[vdW-DF2] 3-hexyne adsorbed on bare θ-TaN(0001), ending in Ta, coverage 1.12 per nm², intact (remark: the same calculation in r2SCAN+rVV10 missed its lab check; the surface is metastable, as it has a lower form): binding energy to the surface (negative if bound) = -3.87 eV
[transition-state theory with Eckart tunneling on PW6B95-D3(BJ)//ωB97X-D3(BJ)] homogeneous gas reaction in which SiH3N(CH3)2 and SiH2Cl2 swap ligands to yield SiH3Cl and SiH2ClN(CH3)2 (remark: not checked against measurements): log10 k at 100 °C (high-pressure limit, k in cm³ molecule⁻¹ s⁻¹) = -21.3, log10 k at 200 °C (high-pressure limit, k in cm³ molecule⁻¹ s⁻¹) = -20.2, log10 k at 300 °C (high-pressure limit, k in cm³ molecule⁻¹ s⁻¹) = -19.4, log10 k at 400 °C (high-pressure limit, k in cm³ molecule⁻¹ s⁻¹) = -18.8
[RPBE//rev-vdW-DF2] AlBrCl2 on the Al-terminated (110) surface of Al3Ti (remark: the same calculation in rev-vdW-DF2 missed its lab check on binding energies): harmonic-oscillator adsorption free energy at 10 Pa, 200 °C = 0.08 eV, harmonic-oscillator adsorption free energy at 10 Pa, 300 °C = 0.35 eV, harmonic-oscillator adsorption free energy at 10 Pa, 400 °C = 0.60 eV
[HSE06//r²SCAN+rVV10] H/Si(111), coverage 15.6 H nm⁻², adsorbed on the clean 2×2 adatom/rest-atom reconstruction, removal of one surface atom as SiH2(g), 1.53 nm² cell (remark: not checked against measurements; a rebuilt layer, which a real surface needn't reach; an upper bound): lowest-energy removal cost among the sites examined, any ligands taken off the surface = 2.58 eV
[PBEsol on rescaled r²SCAN geometries] Cu [Fm-3m, cubic], self-supporting film (orientation (111), thickness 3.1 nm), 15 atomic layers, with 9 N atoms/nm² adsorbed in an ordered layer on the top face, 300 K, current along [10-1] (remark: not checked against measurements): ballistic conductance per unit width at E − EF = -0.2 eV = 32.6 G₀/nm, ballistic conductance per unit width at E − EF = -0.1 eV = 32.7 G₀/nm, ballistic conductance per unit width at E − EF = +0.1 eV = 33.0 G₀/nm, ballistic conductance per unit width at E − EF = +0.2 eV = 31.8 G₀/nm
[RPBE//r²SCAN+rVV10] F-terminated m-HfO2(-111) (18.3 F nm⁻²), reaction Hf(OCH3)2* + F* + CH3OH(g) → Hf(OCH3)3* + HF(g) at a top Hf atom (originally bonded to already come out onto the surface, 6.3 Å from its site, and has 6 F), in a rebuilt form of the surface, 1.31 nm² cell (remark: not checked against measurements; includes a rearrangement of the surface; the surface has many rebuilt forms, and lower ones may exist; the surface is metastable, as it has a lower form): ligand uptake energy (negative = exothermic) = 0.44 eV
[optB88-vdW//rev-vdW-DF2] dissociation step *Mo(PF2)2(PF3)3 → *Mo(PF2)2(PF3)2 + *PF3 on the (110) facet of Mo (remark: this method puts whole depositions too far uphill; a bond is so stretched that an adsorbate may be little more than its pieces): ΔEr (each adsorbed species calculated separately) = -0.53 eV
[RPBE//r²SCAN+rVV10] Si(001)-(2×1) with no spectator adsorbates around the reaction site, reaction H* + H* → H2(g) (recombinative desorption) at neighbouring atoms of two dimers in one row (Si-H and Ge-H), 2.36 nm² cell (remark: r2SCAN+rVV10 missed its lab check on barriers; the reference surface relaxed to a lower form): activation energy barrier (Ea) = 1.69 eV, reverse barrier from the adsorbed products = 0.82 eV
[HSE06 ΔSCF on r²SCAN+rVV10 geometries] SiO2(101) (α-cristobalite, single SiOH: 4.9 nm⁻²), surface O atom (bonded to Si, and to Mo of the adsorbate; 0.3 Å below the adsorbate-free surface's top heavy atom) beside the adsorbed product of the step O-H* + MoOCl4 → O-MoCl4(OH)*, coverage 0.61 per nm² (remark: its lab check passed, but had no case like this; the product may have lower forms): O 1s binding energy (referenced to the vacuum level of the adsorbate-free surface, calibrated to one measured line) = 537.31 eV, O 1s CLS relative to the substrate component = -0.64 eV
[scalar-relativistic r²SCAN] isolated neutral Ca–Mo diatomic system, lowest electronic state found, relative to the separate atoms (remark: not checked against measurements): two-body interaction energy at 0.25 Å separation = 8891.3 eV, two-body interaction energy at 0.3 Å separation = 5894.4 eV, two-body interaction energy at 0.35 Å separation = 4060.5 eV, two-body interaction energy at 0.4 Å separation = 2807.1 eV, two-body interaction energy at 0.45 Å separation = 2010.1 eV, two-body interaction energy at 0.5 Å separation = 1482.8 eV
[r²SCAN with semicore states] amorphous ternary oxide containing indium and gallium in a mole ratio of 1 to 5, In atom (bonded to 6 O at 2.08 to 2.35 Å), defect-free, quenched sample 1 (remark: such values missed their lab check, which had only other elements; a learned potential made the glass): quadrupole coupling constant C_Q of ¹¹⁵In = 190 MHz
[ωB97M-V//r²SCAN+rVV10] SiH3(NiPr2) adsorbed on fluorinated monoclinic HfO2(-111), with 18.3 F per nm², coverage 0.76 per nm², intact (remark: not checked against measurements; the surface is metastable, as it has a lower form; a bond of the surface opens): binding energy to the surface (negative if bound) = -0.90 eV
[r²SCAN+rVV10] GaN (wurtzite), B content 16.7% of cation sites, (0001) film at 0% biaxial strain, one quasi-random Ga40B8N48 cell: effective number of nearest neighbors of Ga = 4.0, mean Ga bond length = 1.934 Å, effective number of nearest neighbors of B = 3.8, mean B bond length = 1.624 Å, effective number of nearest neighbors of N = 3.4, mean N bond length = 1.828 Å
[r²SCAN+rVV10] bare amorphous InGaZnO4 substrate, C atom (bonded to 2 C and 2 Co) of intact adsorbed dicobalt hexacarbonyl tert-butylacetylene, coverage 0.86 per nm² (remark: one small patch, and a learned potential made the glass): length of the shortest carbon–carbon bond = 1.34 Å, largest bonded C–C distance = 1.50 Å, minimum bond distance r_min(C–Co) = 1.97 Å, longest C–Co bond = 1.99 Å, height above the topmost non-hydrogen atom of the adsorbate-free surface = 2.0 Å
[scalar-relativistic ωB97M-V] an isolated pair of neutral Si and Ba atoms, lowest electronic state found, relative to the separate atoms (remark: not checked against measurements): two-body interaction energy at 0.25 Å separation = 8179.4 eV, two-body interaction energy at 0.3 Å separation = 5448.4 eV, two-body interaction energy at 0.35 Å separation = 3718.8 eV, two-body interaction energy at 0.4 Å separation = 2601.2 eV, two-body interaction energy at 0.45 Å separation = 1883.8 eV, two-body interaction energy at 0.5 Å separation = 1409.8 eV
[CCSD(T)//ωB97X-D3(BJ)] the gas-phase dissociation PdOBr → PdBr + O (remark: not checked against measurements): dissociation energy at 0 K = 2.52 eV
[PBEsol ΔSCF on r²SCAN+rVV10 geometries] hydroxylated wurtzite ZnO(0001), with 5.6 bridging OH per nm², Zn atom (in HOZn; bonded to O, and to 2 O of the surface) of the adsorbed product of the step O-ZnEt* + H2O → O-Zn(OH)* + C2H6 (earlier: ZnEt2 binds at O-H and loses Et as C2H6), coverage 0.92 per nm² (remark: not checked against measurements; the slab has an unscreened polarization field; the product may have lower forms): core-level Zn 2p3/2 binding-energy shift (relative to Zn bonded to 2 C in gaseous ZnEt2) = -3.38 eV
[optB88-vdW//rev-vdW-DF2] SiCl3F on Si-terminated tetragonal MoSi2(112) (remark: the same calculation in rev-vdW-DF2 missed its lab check): ΔE_ads (negative for stable adsorption) = -0.49 eV, ΔEf [HF(g)/SiH4(g)/HCl(g)/H2(g) reference] = -4.26 eV
[r²SCAN molecular dynamics] initially bare TiN(100), then modified (added Cl: 2.8 per nm²), recoil ejection of Cl from the surface, kick along the outward normal to the Cl atom, which has 1 Cl-Ti bond to the surface and is outermost, 0.71 nm² cell at 0 K, one trajectory after a recoil of 4.378 eV (remark: the fragment may still share charge with the slab where its flight was stopped): peak magnitude of the restoring force acting on the Cl recoil = 2.00 eV/Å, Cl rise at F_max = 0.59 Å, θ_exit (from the surface normal, as the Cl comes clear) = 0 °, lateral KE of the ejected Cl as it comes clear = 0.00 eV, kinetic energy Ek of the slab as the chlorine atom comes free of the surface = 0.26 eV, displacement of the most displaced slab atom as the chlorine atom clears the surface = 0.17 Å
[harmonic transition-state theory on optB88-vdW//rev-vdW-DF2] dissociation step *Ru(C2H5)Cl3 → *RuCl3 + *C2H5 on the (0001) facet of Ru (remark: the same calculation in rev-vdW-DF2 missed its lab check on barriers; further bonds break past the saddle): decadic logarithm of the forward rate coefficient in s⁻¹ at 200 °C = 7.6, decadic logarithm of the forward rate coefficient in s⁻¹ at 300 °C = 8.6, decadic logarithm of the forward rate coefficient in s⁻¹ at 400 °C = 9.2, lg(k_rev/s⁻¹) at 300 °C, site-normalised, unit coverages = 9.8
[transition-state theory on optB88-vdW//r²SCAN+rVV10] β-phase Si3N4(0001) covered by 6.0 OH and 6.0 NH per nm², reaction O-H* + Mo(NMe2)4 → O-Mo(NMe2)3* + HNMe2 (Mo(NMe2)4 = tetrakis(dimethylamido)molybdenum), 1.50 nm² cell, gas at 10 Pa (remark: r2SCAN+rVV10 missed its lab check on sticking probabilities; from a constrained structure, not a true saddle; the slab has a lower form; with estimated vibrations): log10 of the net rate per site in s⁻¹ at 150 °C, for this reaction in the absence of competing ones = 1.4, log10 of the net rate per site in s⁻¹ at 250 °C, for this reaction in the absence of competing ones = 0.4, log10 of the net rate per site in s⁻¹ at 350 °C, for this reaction in the absence of competing ones = -0.3, log10 of the net rate per site in s⁻¹ at 450 °C, for this reaction in the absence of competing ones = -0.8
[DFT (PBEsol)] CoSi [P213], randomly placed Si atoms on Co sites, 12.0 per 100 lattice sites, or 24% of the Co sites (remark: the lattice partly rebuilt itself on relaxing; a cell changed shape, which a film might not allow; not fully relaxed): rms displacement u_rms of atoms from their lattice sites = 0.73 Å, largest principal strain against the perfect crystal at equal volume (in any cell, uncertain by up to 2 points) = 8.7 %
[RPBE//r²SCAN+rVV10] initially unpassivated AlN(10-10) with chlorine adsorbed to an areal density of 6.5 atoms/nm², reaction 1/2 Cl2(g) → Cl(surface), 0.93 nm² cell (remark: not checked against measurements; a rebuilt layer, which a real surface needn't reach): mean energy change of the reaction on going from zero to this coverage = -1.89 eV, coverage-averaged reaction energy, 4.3 nm⁻² → this coverage = -2.43 eV
[optB88-vdW//r²SCAN+rVV10] bare W(110), reaction Mo(NtBu)2(NMe2)2 → Mo(NtBu)(NMe2)2* + NtBu* (Mo(NtBu)2(NMe2)2 = bis(tert-butylimido)bis(dimethylamido)molybdenum) at a full inhibitor layer of acetylacetone (enol) (bound by Hacac → C5H7O2* + ½ H2; 2.7 per nm²), 1.48 nm² cell (remark: not checked against measurements; from a constrained structure, not a true saddle): ΔE‡ relative to the separated reactants = 7.52 eV, activation energy from the adsorbed state = 8.60 eV, ΔE‡ shift of the TS level by the inhibitor (inhibited − uninhibited, best site on each) = 12.01 eV
[DFT (r2SCAN)] P21/c HfO2 with 6.25% of the cations replaced by Al, charge-balanced by O vacancies at 1.56% site concentration, clamped to the polar phase's (111) plane at +2% biaxial strain, in its own lowest orientation, one quasi-random Hf30Al2O63 cell (remark: not checked against measurements): shortest cell edge in the pseudocubic setting = 4.944 Å, intermediate pseudocubic lattice parameter = 5.119 Å, longest pseudocubic lattice parameter = 5.265 Å
[DD-r²SCAN] sapphire (Al2O3), Mn on the Al site, in its lowest form at each charge (remark: the supercell may bias an open shell's anisotropy; not checked against measurements): lowest principal elastic dipole moment at charge -1 and EF = Ev (positive sign: defect expands the lattice) = 6.4 eV, intermediate principal value of the elastic dipole tensor (positive = expansive) for charge state -1, Fermi level at the VBM = 18.5 eV, P_max(q = -1, EF = E_VBM), largest eigenvalue of the elastic dipole tensor (positive = expansion) = 18.5 eV
[optB88-vdW//rev-vdW-DF2] the reaction Al(C2H5)2(EtCp)* → Al(C2H5)(EtCp)* + C2H5* on Al/Ir-terminated IrAl(110) (remark: the same calculation in rev-vdW-DF2 missed its lab check): intrinsic activation energy of the surface step, from the adsorbed reactant = 0.58 eV, transition-state energy referenced to the vapour-phase reactant = -2.49 eV
[scalar-relativistic MP2] isolated neutral B–Ti diatomic system, lowest electronic state found, head-on collision, by centre-of-mass energy (remark: not checked against measurements): turning-point distance for a collision energy of 3000 eV = 0.1825 Å
[r²SCAN on r²SCAN+rVV10 geometries] pristine RuAl(110), C atom (bonded to 2 Ru and 2 Al of the surface) of reacted CF (split into C (on Al and Ru) and F (on Al and Ru)), coverage 1.00 per nm² (remark: other products may be lower): Bader atomic charge q(C) in the electronic ground state = -0.83 e, Bader charge of C with the core hole (hole charge included) = -1.07 e, Bader electron gain ΔN of the adsorbate in response to core ionization (overestimates the transferred charge) = 1.24
[rev-vdW-DF2//r²SCAN+rVV10] originally bare rutile-type TiO2(110) slab with 5.2 O nm⁻² removed and 2 Cl added in place of each, reaction O(surface) + Cl2(g) → 2 Cl(surface) + 1/2 O2(g), 1.15 nm² cell (remark: not checked against measurements; a rebuilt layer, which a real surface needn't reach; sensitive to the slab's thickness): mean energy change of the reaction on going from zero to this coverage = 0.14 eV
[harmonic transition-state theory on RPBE//rev-vdW-DF2] elementary step SiHF3* + * → SiF3* + H* on Mo3Si(110) with Si termination: decadic logarithm of the forward rate coefficient in s⁻¹ at 200 °C = 13.0, decadic logarithm of the forward rate coefficient in s⁻¹ at 300 °C = 13.1, decadic logarithm of the forward rate coefficient in s⁻¹ at 400 °C = 13.1, lg(k_rev/s⁻¹) at 300 °C, site-normalised, unit coverages = 12.0, log10 of the fraction of gas-phase collisions with the surface that lead to reaction at 300 °C = -2.7
[B2GP-PLYP-D3(BJ)//ωB97X-D3(BJ)] gaseous NiCl(OH)⁺, quartet, cation of: chloro(hydroxo)nickel (remark: the doublet is spin-contaminated, so the true gap may differ much): change in electronic energy from quartet to doublet = 0.04 eV